Simulation summary

r²SCAN+rVV10 gives KBBr$_{4}$ (Pmn2$_{1}$, no. 31) a calculated band-gap energy of 5.1 eV.